The mean line of the regular Ga atoms inside the amorphous InGaZnO4 in a stack of bilayer of a-HfO2 on top of a-InGaZnO4 was studied in PBEsol on HSE06 geometries (remark: one small model of the interface), where its standard deviation of the site-resolved initial-state Ga 2p XPS shifts equals 0.21 eV.